| formula | symmetry | case | theory | remark | net spin magnetisation per cell [μ_B] | highest spin magnetic moment among all atomic sites [μ_B] |
|---|---|---|---|---|---|---|
| BiK3O3 | P2_13, cubic | substitutional Cd on the Bi site, 1 of 4 replaced | PBE+D3(BJ) | - | 1 | 0.279 |
| MoWSe3Te | P3m1, trigonal | neutral W vacancy defect (next to 6 Se), periodic cell with 36 atoms | DFT (PBE) | - | 0.000 | 0.000 |
| Ge3N4 (germanium nitride) | I-43d, cubic | neutral F at an interstitial site, periodic cell with 28 atoms | PBE+D3(BJ) | - | 1 | 0.093 |
| Ge7Si | P3m1, trigonal | substitutional P on the Si site, 1 of 4 replaced | SCAN | doubtful | 0.377 | 0.038 |
| Si5GeN8 | Pm, monoclinic | neutral N vacancy defect (site 2 of 8), periodic cell with 28 atoms | DFT (r2SCAN) | - | 1 | 0.227 |
| ZnTe (zinc telluride) | I-4m2, tetragonal | neutral Zn vacancy defect, -1% biaxial strain in the (001) plane, 32-atom supercell | DFT (LDA) | - | 0.000 | 0.000 |
| Al4P3Sb | Amm2, orthorhombic | neutral antisite Sb on the Al sublattice (next to 2 P and 2 Sb), periodic cell with 32 atoms | revPBE+D3(BJ) | doubtful | 0.385 | 0.080 |
| ZrVF6 | I4/mmm | neutral F interstitial, 32-atom cell | DFT (r2SCAN) | doubtful | 0.444 | 2.146 |